Computed values

When S11 Ta2 Tl4 [No. 2] is calculated with r²SCAN+rVV10, the hole mass (at 7° from [11−1]) is 0.98 m_e, the hole mass (at 11° from [111]) is 2.1 m_e and the hole mass (at 7° from [1−10]) is 5.8 m_e.

When Cu1 Si3 Sr1 Y1 [No. 69] is calculated with DFT-r2SCAN, the states at the Fermi level per eV per atom of its element (Sr 4d) is 0.59, the states at the Fermi level per eV per atom of its element (Y 4d) is 0.90, the states at the Fermi level per eV per atom of its element (Cu 3d) is 0.073 and the states at the Fermi level per eV per atom of its element (Si 3p) is 0.16.

When Ir4 La6 Pd1 [No. 121] is calculated with DFT-r2SCAN, the volume is 25.7 Å³ per atom.

When Ag3 Ba2 Ga4 Mg1 [No. 115] is calculated with DFT-r2SCAN, the resistivity times mean free path along worst axis is 35.0 ×10⁻¹⁶ Ω m².

When K2Mn3I8 [C2/m] is calculated with r²SCAN+U+rVV10, the nearest neighbours (Mn–I) is 2.87 Å and the nearest neighbours (K–I) is 3.44 Å.

When Co5 Ga4 Y2 [No. 69] is calculated with DFT-r2SCAN, the electrons per atom (filled shells, Ga 4p) is 2.5 and the band centre from the Fermi level (filled shells, Ga 4p) is -3.13 eV.

When the 121Sb Mössbauer parameters of Gd1 La2 O7 Sb1 [No. 74] is calculated with DFT-r2SCAN, the isomer shift against InSb (Sb) is 7.95 mm/s, the quadrupole coupling (Sb) is -4.57 mm/s, the field gradient Vzz (Sb) is 10.4 ×10²¹ V/m² and the field gradient's asymmetry (Sb) is 0.36.

When Cl4 O2 Rb2 U1 [No. 12] is calculated with r²SCAN+rVV10, the electron density of states mass is 38 m_e, the effective density of conduction states at 300 K is 5.8e+21 per cm³, the distance to the next conduction band is 0.11 eV, the hole mass is 3.8 m_e, the hole density of states mass is 8.8 m_e and the effective density of valence states at 300 K is 6.6e+20 per cm³.